Computed values

MgO (P4/mmm, #123) by GW (G0W0@PBE) -> computed band gap 3.7 eV; vs expt.: MgO (Fm-3m): band gap 7.67 eV (ground-state structure, not zinc-blende; at Γ)
corundum-type Ga2O3(0001) surface, slab thickness = 9.0 Å by r²SCAN+rVV10 -> ionization energy 7.1 eV
In2AlPAs2 (Cm) by DFT-PBE -> formation energy -0.3 eV/atom
RbF(001) surface (Fm-3m, #225), slab thickness = 8.2 Å by DFT (LDA) -> electron affinity 1.0 eV